First-principles data

| Compound | System | Theory | Remark | Result |
|---|---|---|---|---|
| bare C54 TiSi₂(001) surface | reaction Ru(chd)(CO)3 → C9H7O3Ru* + H* (by C-H scission; Ru(chd)(CO)3 = tricarbonyl(1,3-cyclohexadiene)ruthenium), 1.57 nm² supercell, gas pressure 10 Pa | transition-state theory on rev-vdW-DF2//r²SCAN+rVV10 | this method missed its lab check on sticking probabilities; assumes that the H is carried off; includes a rearrangement of the surface; the adsorbed molecule has a nearly broken bond; the product is barely a minimum; the slab has a lower form; with estimated vibrations | log10(net TOF / s⁻¹) at 150 °C, without competing reactions 3.8; log10(net TOF / s⁻¹) at 250 °C, without competing reactions 4.1; log10(net TOF / s⁻¹) at 350 °C, without competing reactions 4.1; log10(net TOF / s⁻¹) at 450 °C, without competing reactions 4.1 |
| TiN(111), with a full layer of O in the places of the next N, and H on one O in three | reaction O-[C5H13O2Si]* + MoO2Cl2 → O-MoO2Cl* + [C5H13O2Si]Cl at a full inhibitor layer of trimethoxy(propyl)silane (bound by Si(nPr)(OMe)3 + H* → SiC5H13O2* + CH4O; 1.8 per nm²), 1.62 nm² cell, gas at 10 Pa | transition-state theory on r²SCAN+rVV10 | not checked against measurements; a surface atom is drawn up, over an unknown barrier; from a constrained structure, not a true saddle; other bonds change too; the adsorbed precursor is ionized, so this holds only at about one per cell; with estimated vibrations | log10(net TOF / s⁻¹) at 250 °C, without competing reactions -1.6; log10(net TOF / s⁻¹) at 400 °C, without competing reactions -1.2; log10(net TOF / s⁻¹) at 550 °C, without competing reactions -1.1 |
| clean (110) facet of Mo | reaction triazole → C2H2N3* + H* (by C-H scission; triazole = 1,2,4-triazole), 1.12 nm² supercell, gas pressure 10 Pa | transition-state theory on rev-vdW-DF2//r²SCAN+rVV10 | this method missed its lab check on sticking probabilities; with estimated vibrations | log10(net TOF / s⁻¹) at 150 °C, without competing reactions 4.2; log10(net TOF / s⁻¹) at 250 °C, without competing reactions 4.4; log10(net TOF / s⁻¹) at 350 °C, without competing reactions 4.4; log10(net TOF / s⁻¹) at 450 °C, without competing reactions 4.4 |
| clean (111) facet of Cu | reaction HfCp(NMe2)3 → C11H22HfN3* + H* (by C-H scission; HfCp(NMe2)3 = (cyclopentadienyl)tris(dimethylamido)hafnium) at a full inhibitor layer of benzenethiol (bound by PhSH → C6H5S* + ½ H2; 5.4 per nm²), less one molecule per cell,, 1.48 nm² supercell, gas pressure 10 Pa | transition-state theory on r²SCAN+rVV10 | not checked against measurements; a higher saddle may lie on the way; a product has no bond to the surface, and might desorb; a surface atom is drawn up, over an unknown barrier; an unconfirmed saddle; with estimated vibrations | log10(net TOF / s⁻¹) at 150 °C, without competing reactions -29.7; log10(net TOF / s⁻¹) at 250 °C, without competing reactions -24.5; log10(net TOF / s⁻¹) at 350 °C, without competing reactions -21.0 |